{"compound": "In4NAs3", "space_group": "P3m1", "method": "AM05", "V/N [Å3/atom]": 24.9}